| Formula | Symmetry | Case | Method | Remark | Result |
|---|---|---|---|---|---|
| cubic GdPd₃B | Pm-3m | - | EV93 | - | DOS near EF (about ±0.2 eV) 0.677 states/eV per atom; spin polarisation near the Fermi level -3.06 % |
| Pt4S | P-421c | - | r²SCAN | doubtful: the average over energy may be far from the value at the Fermi level itself, and can even change the other way | DOS near EF (about ±0.2 eV) 0.475 states/eV per atom |
| monoclinic Ca₂Fe₂Ga₂C | C2/m | - | TM | - | DOS near EF (about ±0.2 eV) 0.643 states/eV per atom; spin polarisation near the Fermi level -15.84 %; maximum spin magnetic moment on a single atom 0.558 μ_B |
| hexagonal Zr₃O | P6₃22 | - | rSCAN | - | DOS near EF (about ±0.2 eV) 0.640 states/eV per atom |
| monoclinic WSTe | P2/m | - | r2SCAN+SOC | - | DOS near EF (about ±0.2 eV) 0.320 states/eV per atom |
| CuIrCl6 | C2/m | - | optPBE-vdW | - | DOS near EF (about ±0.2 eV) 1.089 states/eV per atom |
| Pd2PtNiSi4 | Amm2 | - | GGA-PBEsol | - | DOS near EF (about ±0.2 eV) 0.256 states/eV per atom |
| Pt3Co3Ni4 | P3m1 | - | LDA | - | DOS near EF (about ±0.2 eV) 1.465 states/eV per atom; spin polarisation near the Fermi level -68.66 %; maximum spin magnetic moment on a single atom 1.701 μ_B |
| NbAu2 | P6/mmm | +2% biaxial strain in the (0001) plane | rMS-RPBEl | - | DOS near EF (about ±0.2 eV) 0.316 states/eV per atom; E_strain 17.26 meV atom⁻¹; average in-plane normal stress (+ tensile, − compressive) 8.077 GPa |
| tetragonal PtAl₄Si | P4/mmm | - | r2SCAN+SOC | - | DOS near EF (about ±0.2 eV) 0.234 states/eV per atom |
| cubic Mg₂Sc₆O | Fm-3m | under biaxial strain of -3.6% in the (001) plane | LDA | - | DOS near EF (about ±0.2 eV) 1.235 states/eV per atom |
| tetragonal CdPbP₂ | P-4m2 | - | LDA | - | DOS near EF (about ±0.2 eV) 0.113 states/eV per atom |
| rhombohedral MoAgCl₆ | R-3 | - | GGA-PBEsol | - | DOS near EF (about ±0.2 eV) 0.558 states/eV per atom; spin polarisation near the Fermi level 96.95 %; VRH shear modulus G 11.34 GPa; modulus of elasticity (Hill average) 29.47 GPa; second-order elastic constant C11 38.01 GPa; second-order elastic constant C12 15.10 GPa |
| trigonal Hf₃CrAl₂C₂ | P3m1 | - | GGA-PBEsol | doubtful: the average over energy may be far from the value at the Fermi level itself, and can even change the other way | DOS near EF (about ±0.2 eV) 0.452 states/eV per atom |
| tetragonal NiPd₂Fe | P4/mmm | under biaxial strain of +2% in the (001) plane | GGA-PBEsol | - | DOS near EF (about ±0.2 eV) 0.860 states/eV per atom; mean Fermi speed 2.763 10⁵ m/s; spin polarisation near the Fermi level -66.35 %; maximum spin magnetic moment on a single atom 3.167 μ_B; MAE (positive for easy axis) -0.064 meV atom⁻¹; volumetric magnetocrystalline anisotropy Kmc (positive for easy axis, negative for easy plane) -0.776 MJ/m³ |
| hexagonal Cd₄Pd₂GaAl | P-6m2 | - | r2SCAN+rVV10 | - | DOS near EF (about ±0.2 eV) 0.212 states/eV per atom |